- LuFeI in P-3m1: r²SCAN+rVV10 ρ 7.90 g/cm³, E<sub>hull</sub> (compound itself excluded from the hull) 72 meV/atom, cohesive energy per atom 4.31 eV atom⁻¹, DOS at the Fermi level 0.31 per eV per atom
- orthorhombic Na<sub>2</sub>Mn<sub>3</sub>S<sub>4</sub> in C222: DFT-r2SCAN ρ 2.63 g/cm³, cohesive energy per atom 3.81 eV atom⁻¹